| Crystal | Space group | Case | Method | Remark | Peak relaxation-time-normalized power factor at 300 K [×10¹⁰ W/(m K² s)] | Peak relaxation-time-normalized power factor at 600 K [×10¹⁰ W/(m K² s)] | Peak relaxation-time-normalized power factor at 900 K [×10¹⁰ W/(m K² s)] |
|---|---|---|---|---|---|---|---|
| AsCuGa2Se2 | #119 | valence-band holes | r2SCAN + SOC | The undoped crystal's own electrons and holes change the coefficient by 10 μV/K or more up to 10¹⁸ per cm³ at 300 K, up to 10¹⁹ at 600 K and up to 10²⁰ at 900 K, and the second set's often at heavier doping and lower temperature too. Those values, of which some even have their sign reversed, hang on the gap, and on giving electrons and holes the same relaxation time. r2SCAN usually makes a gap too narrow. HSE06 gives these bands a gap of 0.82 eV | 11 | 35 | 59 |
| Ag2CdSe3SiTe | #8 | electrons as charge carriers | HSE06 + SOC | - | 1.5 | 3.9 | 8.2 |
| Bi2O3 | P21/c | electrons | r2SCAN + SOC | - | 8.2 | 13 | 16 |
| Mg4SeTe3 | #115 | electrons as charge carriers | HSE06 + SOC | - | 1.9 | 5.9 | 14 |
| S2Sb | #12 | electrons as charge carriers | r2SCAN + SOC | - | 11 | 20 | 31 |
| Ag3PSe4 | Pmn21 | holes | r2SCAN + SOC | The undoped crystal's own electrons and holes change the coefficient by 10 μV/K or more up to 10¹⁹ per cm³ at 900 K, and the second set's often at heavier doping and lower temperature too. Those values hang on the gap, and on giving electrons and holes the same relaxation time. r2SCAN usually makes a gap too narrow. HSE06 gives these bands a gap of 1.40 eV | 13 | 27 | 33 |
| cubic BaBiO3 | Fm-3m | electrons | HSE06 + SOC | - | 8.1 | 22 | 37 |
| orthorhombic BaF2 | #62 | electrons as charge carriers | r2SCAN + SOC | - | 4.2 | 14 | 27 |